Relaxed structures from a DFT study of the etch step ClF3(g) → ClF2 (on 1 As and 1 In) + F (on 1 In) (ClF3 breaking its Cl-F bond) on bare InAs(110)

They can include metastable forms, forms that only their symmetry keeps from distorting, and reference structures, such as a clean host or a free molecule. Many lattices were held, and may come from another functional. Learned potentials proposed many of the starting structures, and made any amorphous part.

A slab (30 As, 1 Cl, 3 F and 30 In atoms), relaxed in r2SCAN+rVV10 with the first 24 atoms held:
64
Lattice="12.9027 0 0 0 12.1648 0 0 0 25" pbc="T T F"
As 2.15 1.718 6.001
As 6.451 1.719 6
As 10.752 1.718 6.001
As 2.151 7.801 6
As 6.451 7.801 6
As 10.752 7.801 6
In 0 0.429 6.724
In 4.301 0.43 6.723
In 8.601 0.43 6.723
In 0 6.512 6.723
In 4.301 6.512 6.723
In 8.602 6.512 6.723
In 2.15 3.001 8.326
In 6.451 3 8.326
In 10.753 3.001 8.326
In 2.151 9.083 8.326
In 6.451 9.083 8.326
In 10.752 9.083 8.326
As 0 4.536 8.421
As 4.301 4.535 8.42
As 8.602 4.535 8.42
As 0 10.617 8.421
As 4.301 10.618 8.421
As 8.602 10.618 8.421
In 12.868 0.066 10.519
As 2.162 7.547 10.511
In 4.304 0.02 10.566
As 2.147 1.575 10.581
As 6.45 1.571 10.57
As 10.71 1.577 10.574
In 4.343 6.043 10.58
In 8.611 6.023 10.6
In 12.876 6.051 10.573
As 6.475 7.608 10.577
As 10.737 7.606 10.564
In 8.581 12.15 10.59
In 2.151 9.279 12.495
As 12.845 10.643 12.578
As 0.041 4.46 12.706
As 4.287 4.496 12.739
As 4.315 10.708 12.715
As 8.641 4.485 12.76
In 6.401 9.119 12.774
In 10.716 9.109 12.756
As 8.57 10.637 12.76
In 6.47 2.938 12.873
In 10.795 2.878 12.916
In 2.189 2.839 12.951
In 4.544 6.444 14.436
In 12.486 6.373 14.368
In 8.523 6.5 14.406
In 8.644 0.434 14.529
As 2.038 7.509 14.535
In 0.186 0.07 14.639
In 4.381 0.164 14.842
As 10.909 1.534 15.198
As 2.203 1.614 15.246
As 6.495 1.724 15.183
As 6.472 7.922 15.199
As 10.622 7.893 15.168
F 0.685 10.226 15.602
F 4.543 10.809 16.149
Cl 2.108 9.018 16.371
F 3.299 8.01 17.115
